compound & space group & case & functional & remark & E_form [eV] \\
\hline
La3Rh2 & R-3 & neutral La vacancy (V_La) (14-fold site), 30-atom cell, Rh-rich & r2SCAN+SOC & doubtful: it includes the strain energy of another functional's geometry & -0.4 \\